DFT results

(11-20) Ge5Si3C2 surface in R3m, 7.2 Å thin film; PBEsol; density of states within about 0.2 eV of the Fermi level 0.298 states/eV per atom
(10-10) delta-AuSn surface, 11.3 Å thin film; PBEsol; density of states within about 0.2 eV of the Fermi level 0.504 states/eV per atom
(110) B2 CoFe surface in Pm-3m, 8.0 Å thin film; PBEsol; density of states within about 0.2 eV of the Fermi level 0.723 states/eV per atom; spin polarisation near the Fermi level -57.26 %; largest spin moment on one atom 2.890 μB
Ni3Sn4 in C2/m, (001) surface, 5.0 Å film; LDA; density of states within about 0.2 eV of the Fermi level 0.722 states/eV per atom